Computed values

| Crystal | Space group | System | Method | Remark | Result |
|---|---|---|---|---|---|
| KLiCu2Cl4 | I222 | - | PBEsol | - | volume 23 Å³/atom |
| Fe<sub>3</sub>Co<sub>4</sub> | I4/mmm | - | MACE-MPA-0 (machine-learned potential) | - | volume 12 Å³/atom |
| In7NP6 | Cm | Ge substituting for In (site 3 of 7), 1 in 21 | PET-OMat-S+D3(BJ) (machine-learned potential) | - | substitution energy 0.5 eV |
| Y2Ni2O5 | P42/m | - | PET-MAD-S 1.6 (machine-learned potential) | - | shear modulus (Hill average) 69.70 GPa; Young's modulus (Hill average) 183.7 GPa; elastic constant C11 262.1 GPa; elastic constant C12 114.0 GPa; elastic constant C13 94.37 GPa; elastic constant C33 396.2 GPa |
| NaScS<sub>2</sub>(11-20) slab | R-3m | slab thickness = 5.6 Å | r²SCAN | - | electron affinity 3.3 eV |
| BaNiCu2 | R-3m | (11-20) surface, 8.3 Å film | r²SCAN | - | mean distance to the nearest neighbour 2.528 Å; distance between the film's outermost nuclei 7.088 Å; shortest distance between two atoms 2.347 Å |
| Sr<sub>2</sub>CaPd<sub>4</sub>Sb<sub>3</sub> | P-4m2 | - | PBEsol | - | density of states within about 0.4 eV of the Fermi level 0.448 states/eV per atom |
| Au<sub>14</sub>AgAl | P4/mmm | - | MS2 | - | density of states within about 0.4 eV of the Fermi level 0.303 states/eV per atom |
| Nb<sub>5</sub>Ru<sub>6</sub>Pd(001) slab | Immm | slab thickness = 6.4 Å | r²SCAN+SOC | - | density of states within about 0.2 eV of the Fermi level 0.988 states/eV per atom |
| BiAsS<sub>3</sub>(001) slab | Pnma | slab thickness = 6.5 Å | HSE06 | - | calculated smallest direct gap 2.204 eV |
| Y<sub>5</sub>AgIn<sub>4</sub> | P4/mmm | Cd replacing In (14-fold site), substituted fraction x = 1/16 | PET-OMAD-S (machine-learned potential) | - | substitution energy 0.4 eV |
| Ca<sub>2</sub>Hf<sub>2</sub>Ge<sub>2</sub>O<sub>9</sub>Cl | P1 | middle one of the dopant pairs | HSE06 | - | calculated widest gap near the Fermi level 3.634 eV; calculated gap between filled and empty levels 3.634 eV |
| Ni<sub>4</sub>Zn | - | (110)-oriented slab, slab thickness ca. 12 Å, Miller indices {210} in the underlying cubic lattice, Co substitution at the outermost Ni positions | HISS | - | calculated band gap 0.0 eV |
| Pt5Sn | C2/m | neutral B interstitial, 36-atom cell | r²SCAN | - | density of states within about 0.4 eV of the Fermi level 0.657 states/eV per atom |
| RhTeBr | P21/m | - | HSE06+D3 | - | calculated band gap 1.0 eV |
| Ta2NbCr5N4 | P4mm | neutral N vacancy (next to 5 Cr and 1 Ta), 48-atom cell, from the pure elements | PBEsol | doubtful | formation energy 2.3 eV |